Crystal	System	Method	Remark	Electronic energy change from the isolated reactants to intermediate 3 (adduct) [kJ/mol]	ΔE$_{el}$(TS4, H transfer) vs. separated reactants [kJ/mol]	Electronic energy of INT4 (adduct) relative to the separated reactants [kJ/mol]	TS5 electronic energy for the Si–O scission step referenced to the reactants at infinite separation [kJ/mol]
the aqueous cleavage of the Si-O bond of Si(OH)3-OGa(OH)2(H2O) (a cluster model of a silicate of Ga) by HF with H3O⁺	3 further explicit waters, etchant at 1 mol/L, its parts already together, associative path	ωB97M-V/SMD//B3LYP-D4	this method missed its lab check; includes the metal's uptake of water; the metal may hold too few waters; forms with a further bridge, which can be much lower, were left out	-108.8	-89.9	-141.6	-108.2